First-principles data

compound; system; method; remark; ε(+2/0) − E_VBM (orthorhombic HfO₂) [eV]
O-vacancy defect near the HfO₂(100) (orthorhombic)/SiO₂ (amorphous) interface; 4.4 Å from interface 1 in a-SiO₂, coordinated by 2 Si; DFT (r2SCAN); "one site in one model; not converged with the cell's size; the same calculation in HSE06 missed its lab check"; 3.44